| Compound | Case | Theory | Remark | Result |
|---|---|---|---|---|
| freestanding nanosheet of polar Pmn2_1-phase HfO$_2$ with (010) faces and 6 cation layers | indexed in a 3.4 × 5.1 × 3.8 Å basis, double-sided H$_2$O adsorption, 2 per side per 26 Å² cell | one-shot HSE06 on r2SCAN+rVV10 orbitals and geometries | this method missed its lab check; sensitive to the arrangement of H; the k-mesh can miss a band edge | ionisation potential from the bulk valence band maximum averaged over the two faces 7.25 eV |
| a free-standing (011) film of 8 cation layers cut from monoclinic (P21/c) Hf0.5Zr0.5O2 | Hf and Zr in alternate planes, with 1 × (O replaced by 2 Cl) on each face per 38 Å² cell | r2SCAN+rVV10 | not checked against measurements; the k-mesh can miss a band edge | IE (higher-E$_{vac}$ face) 8.61 eV; IP (surface with the lower vacuum level) 8.56 eV; electron affinity referenced to the higher of the slab's two vacuum levels 4.38 eV; electron affinity (E$_{vac}$ − E$_C$), lower-E$_{vac}$ surface 4.34 eV; computed band-gap energy (counting any surface states) 4.22 eV |
| Pca2_1 ZrO$_2$ (100) slab in vacuum (6 cation layers) | polar axis c, 1×2 cell, bare, doped with 1 Al for Zr and 1 F for O per 51 Å² cell, dopants in the middle layers | r2SCAN+rVV10 | not checked against measurements; the doped film is only metastable; the k-mesh can miss a band edge | IE (higher-E$_{vac}$ face) 7.59 eV; IP (surface with the lower vacuum level) 7.54 eV; electron affinity referenced to the higher of the slab's two vacuum levels 3.57 eV; electron affinity (E$_{vac}$ − E$_C$), lower-E$_{vac}$ surface 3.52 eV; computed band-gap energy (counting any surface states) 4.02 eV |